According to r2SCAN, MoCrC (molybdenum chromium carbide) in Pna2_1 has a ΔH_f of -0.02 eV per atom.
According to r²SCAN+rVV10, CuBi3 intermetallic in Pmna has an average volume per atom of 29.8 A^3/atom.
At the r2SCAN level, Ta2Co3Si (tantalum cobalt silicide) in P6_3/mmc shows a shear modulus of 135 GPa and a Young's modulus of 346 GPa.
According to r²SCAN+rVV10, Be2(BO3)(OH) in C2 has a mass per unit volume of 2.12 g/cm³ and a cohesive energy of the solid of 5.99 eV per atom. Experimentally, Be2(BO3)(OH) (hambergite, Pbca) has a density of 2.347 g/cm³.
At the r²SCAN+rVV10, by a search for non-collinear orders level, MnAl2Te4 (manganese aluminum telluride) in P-3m1 shows a net magnetic moment (non-collinear calculation) of 0.00 μB per formula unit.
At the r2SCAN level, YInN2 (yttrium indium nitride) in Cmcm shows a ΔH_f of -0.94 eV per atom.
At the r²SCAN+rVV10 level, Mg5CrAs4 (magnesium chromium arsenide) in C2/m shows a maximum magnetic moment on an individual atom of 3.62 Bohr magnetons, a net magnetization of 0.00 T and an E(lowest non-FM order) − E(FM) of -19 meV per magnetic atom.
At the diffusion Monte Carlo on cohesion (with LDA's fixed nodes) level, B3 BeTe shows a cohesive energy E_coh from diffusion quantum Monte Carlo of 3.41 eV per atom. In the lab, BeTe (F-43m) shows a cohesive energy of 661 kJ/mol (heats of formation).
According to r²SCAN+U, Li2NiCoO4 in C2/c has a shear modulus of 96 GPa and a Young's modulus of 239 GPa.
At the r2SCAN level, NaPdZn intermetallic in P4/nmm shows an average volume per atom of 21.4 A^3/atom.
According to r²SCAN+rVV10, the (001) surface of Mn2HgSn intermetallic in C2/m has a surface energy σ of 0.95 J/m2.
According to r²SCAN+U, LiYVO4 (lithium yttrium vanadium oxide) in Pbcm has a theoretical bandgap of 1.37 eV.
According to r2SCAN, AgCuInGaS4 in I-4 has a mass per unit volume of 4.71 g/cm³, a signed distance to the hull of all other phases (positive above) of 7 meV atom⁻¹ and a cohesive energy of the solid of 3.61 eV per atom.
According to r²SCAN+DMFT at 600 K with a fixed double counting, paramagnetic, Ta6Co6Si (tantalum cobalt silicide) in R-3m (double counting: fixed, bands: r2scan, kelvin: 600) has a paramagnetic DMFT band gap of 0.0 eV and a DMFT mass enhancement of 1.20.
At the r²SCAN+U, by a search for non-collinear orders level, Na2Ti7V2TcO22 in R-3 shows a net magnetic moment (non-collinear calculation) of 0.00 μB per formula unit.
At the r2SCAN level, Sr4S3 in I-43m shows a mass per unit volume of 3.35 g/cm³, a signed distance to the hull of all other phases (positive above) of 55 meV atom⁻¹ and a cohesive energy of the solid of 4.35 eV per atom.